Simulation summary

Compound & Space group & System & Method & Remark & Result \\
\hline
ScTe & P63/mmc & Sn substituting for Sc, 6.25% Sn & r2SCAN+SOC & - & density of states within about 0.4 eV of the Fermi energy 0.641 states/eV per atom \\
Y4In2O & P21/m & - & DFT-PBEsol & - & density of states within about 0.4 eV of the Fermi energy 0.705 states/eV per atom \\
monoclinic Li$_2$MnF$_5$ & C2/c & neutral lithium self-interstitial ($\mathrm{Li_{i}}$), calculated in a cell of 32 atoms & DFT (r2SCAN) & - & M$_{tot}$ per cell 1 μ_B; largest local spin magnetic moment μ$_{spin}$ 4.301 μ_B \\
Sc4NbCo5 & P4/mmm & - & PET-OMat-S (machine-learned potential) & - & C$_{44}$ 54.25 GPa; Poisson's ratio (Voigt–Reuss–Hill average) 0.300; polycrystalline longitudinal sound velocity 5.521 km/s; transverse sound velocity v$_t$ of the polycrystalline aggregate 2.948 km/s; Debye temperature (elastic) 395.7 K \\
Ni6BSn2 & Fm-3m & - & DFT-PBEsol & - & calculated bandgap 0.0 eV \\
Sr2Ni2SnSi3 & Cm & - & DFT-PBEsol & - & calculated bandgap 0.0 eV \\
monoclinic Ca$_2$VO$_3$ & C2/m & - & HLE17 & - & largest local spin magnetic moment μ$_{spin}$ 2.700 μ_B \\
tetragonal ZrNbMo$_2$Cr$_4$C$_4$ & I4mm & - & OFR2 & - & density of states within about 0.4 eV of the Fermi energy 0.639 states/eV per atom \\
trigonal HgPo & P3$_1$21 & - & PET-MAD-S 1.6 (machine-learned potential) & - & formation energy from the elements 0.0 eV/atom \\
CuIrS2 & C2/m & (100) surface, 11.7 Å film & hybrid DFT (HSE06) & - & EA 2.9 eV \\
Zn2STe & R3m & neutral Te vacancy (site 2 of 2), 32-atom cell, from the pure elements & hybrid DFT (HSE06) & doubtful: it includes the strain energy of another functional's geometry & E$_f$ 2.9 eV \\
YPdNiIn & - & (110) surface slab, t ≈ 9 Å, outermost In atoms replaced with Pb & DFT-PBEsol & - & WF 3.4 eV \\